At the r²SCAN level, Ti2Ni9Cu in P4/mmm shows an occupation n_3d per Ti atom of 3.0, a centroid of the occupied Ti 3d PDOS (EF = 0) of -2.77 eV, an occupation n_3d per Ni atom of 8.8, a centroid of the occupied Ni 3d PDOS (EF = 0) of -2.08 eV, an occupation n_3d per Cu atom of 9.7 and a centroid of the occupied Cu 3d PDOS (EF = 0) of -2.83 eV.
At the r2SCAN+U level, Fr2CeAgBr6 in Fm-3m, no. 225 shows an atomic volume of 38.0 Å³/atom.
At the r2SCAN+rVV10 level, La8GaSb5 in I-4 shows a theoretical band gap including spin-orbit coupling of 0.00 eV.
According to r²SCAN, Sr2MgRhO5 in Cmc2_1, no. 36 has a Js of 0.10 T.
According to r2SCAN+rVV10 shifted to the HSE06 gap, Bi2Se4Cl7 in P-1 has a theoretical absorption threshold measured from the band-gap energy of 0.05 eV and a threshold energy for direct absorption of 10 per micrometer of 1.75 eV.
At the r²SCAN level, Y2Au3Al4Sn in P-4m2 shows a lightness in the CIE L*a*b* color space of 78, an a* of -2, a b* value of 1 and a chroma C* of 2.
According to r²SCAN, La12Cu5Sn in Immm, no. 71 has a shortest Cu–Cu bond length of 2.60 Å, a distance between the nearest lanthanum and copper atoms of 2.97 Å and a distance between the nearest lanthanum and tin atoms of 3.48 Å.
According to r²SCAN, CrB-type calcium monosilicide has an occupation n_3p per Si atom of 3.6 and a centroid of the occupied Si 3p PDOS (EF = 0) of -2.85 eV.
At the r²SCAN level, YNi2B in P6_222, no. 180 shows an occupation n_4d per Y atom of 2.2, a centroid of the occupied Y 4d PDOS (EF = 0) of -2.93 eV, an occupation n_3d per Ni atom of 8.8, a centroid of the occupied Ni 3d PDOS (EF = 0) of -2.31 eV, an occupation n_2p per B atom of 2.7 and a centroid of the occupied B 2p PDOS (EF = 0) of -3.60 eV.
At the r²SCAN level, CaLaAg4Si4 in P4/mmm shows a mean interband ε″ (800–2500 nm) of 22.
According to r²SCAN, Fe3Rh2Pd in P4/mmm, no. 123 has an orbital-resolved DOS at EF for Fe 3d (eV⁻¹ per Fe atom) of 0.85, an orbital-resolved DOS at EF for Rh 4d (eV⁻¹ per Rh atom) of 0.28 and an orbital-resolved DOS at EF for Pd 4d (eV⁻¹ per Pd atom) of 0.25.
At the r2SCAN+rVV10 level, Rb4YI7 in C2/m shows a formation energy relative to the convex hull of 77 meV/atom, an E_coh of 3.12 eV/atom, a ρ_calc of 3.57 g/cc and a formation enthalpy with spin-orbit coupling of -1.614 eV/atom.
According to r2SCAN+rVV10, CmBr2F in R3m, no. 160 has a bulk/shear modulus ratio of 2.04, a vl of 2.74 km s⁻¹, a transverse elastic wave velocity vt of 1.49 km s⁻¹, an average acoustic velocity of 1.66 km s⁻¹, a ΘD of 169 K and a minimum lattice thermal conductivity of 0.37 W/(m·K).
At the r2SCAN+U level, CrP4O11 in P2_1/c, no. 14 shows an occupation n_3d per Cr atom of 4.3, an occupied Cr 3d band center relative to the valence band maximum of -1.66 eV, an occupation n_3p per P atom of 0.8, an occupied P 3p band center relative to the valence band maximum of -8.10 eV, an occupation n_2p per O atom of 4.6 and an occupied O 2p band center relative to the valence band maximum of -6.39 eV.
According to r2SCAN+rVV10, BaSr2Pd2 in Cmc2_1, no. 36 has a shortest Pd–Pd bond length of 2.87 Å, a distance between the nearest strontium and palladium atoms of 3.08 Å and a distance between the nearest barium and palladium atoms of 3.14 Å.
At the r2SCAN+U level, KMn(SO4)2 in P-1, no. 2 shows an E_f of -1.84 eV/atom.